Computed values

- Na2LiSi2B6 in P-3m1: HSE06 calculated bandgap 1.90 eV
- Mo2CoAs3 in P21/m: r²SCAN modulus of rigidity (G) 82 GPa, E-modulus 206 GPa
- BiInO4 in P2/c: HSE06 calculated bandgap 1.11 eV
- CuZr2N2S2 in P2/m, no spin: r²SCAN ΔHf -1.39 eV per atom
- TaCoPtZn in F-43m: r²SCAN ΔHf -0.44 eV per atom
- LaVO4 in P21/c: r²SCAN ρ_calc 5.04 g cm⁻³, energy relative to the most stable decomposition products 10 meV atom⁻¹, atomization energy per atom 6.60 eV per atom
- ordered Mg0.4Cd0.2Zn0.4S in Pmm2: HSE06 calculated bandgap 3.16 eV
- microcline (KAlSi3O8): PBEsol bulk elastic modulus 58 GPa; vs lab value: bulk modulus 55 GPa (microcline, ultrasonic)
- KDyTe2 in R-3m: HSE06 (remark: 4f levels left out) calculated direct gap Eg^dir 2.97 eV, calculated band gap including spin-orbit coupling 1.60 eV
- Ir3Zn2Al2 in I4/mmm: r²SCAN modulus of rigidity (G) 115 GPa, E-modulus 292 GPa
- LiCuAl2S4 in Pc: r2SCANh volume 19.1 A^3/atom
- CaHf15O31 in P1: r²SCAN calculated bandgap 4.03 eV